crystal, symmetry, case, theory, result, observed
NiTiZr, P4/nmm, -, r²SCAN, crystal density 6.658 g/cm3; ⟨dNN⟩ 2.655 Å; a-axis lattice constant 3.082 Å; unit cell dimension c 10.39 Å; average of the 13 shortest interatomic distances from the Ni site 2.849 Å, -
Rh7Ti, Fm-3m, +1% isotropic strain within the (001) plane, r²SCAN, crystal density 11.43 g/cm3; ⟨dNN⟩ 2.694 Å; shortest bond length from Rh to its first coordination sphere 2.694 Å; largest Rh–ligand distance in the first coordination shell 2.720 Å; out-of-plane strain ε⊥ for the (001) orientation -0.921 %, -
nickel ditelluride (NiTe2), Pnnm, -, r²SCAN, crystal density 7.628 g/cm3; ⟨dNN⟩ 2.609 Å; a-axis lattice constant 5.358 Å; b lattice parameter 6.500 Å; unit cell dimension c 3.924 Å; average of the 4 shortest interatomic distances from the Te site 2.714 Å, "NiTe2 (melonite, P-3m1): density = 7.73 g/cm³ (natural mineral, composition may vary towards NiTe)"
WMgS4, P2/c, -, r²SCAN, crystal density 4.540 g/cm3; ⟨dNN⟩ 2.324 Å; a-axis lattice constant 5.707 Å; b lattice parameter 7.175 Å; unit cell dimension c 6.009 Å; lattice angle β of the conventional cell 90.70 °, -